Computed values

Crystal, Symmetry, Case, Theory, net spin moment change of the simulation cell after inserting one silicon atom [μB]
YZr3N4, Pm-3m, interstitial Si, r2SCAN, 0.00